r2SCAN meta-GGA predicts that LiTlCd2O4 [Cm] has a cell volume per atom of 15 Å3/atom.
r2SCAN meta-GGA predicts that Cs₂SF₆ [#160] (non-spin-polarized) has a cell volume per atom of 20 Å3/atom.
r2SCAN meta-GGA gives Fe3Ge4As3 [R-3m] a cell volume per atom of 14 Å3/atom.
r2SCAN meta-GGA predicts that ScIrS₃ [#62] has a cell volume per atom of 17 Å3/atom.